DFT results

With r²SCAN-D4//PBE0-D3(BJ), we obtain for gaseous ReCl (remark: a ground state's spin is unsure) an energy of the septet relative to the quintet of -30.8 kJ/mol.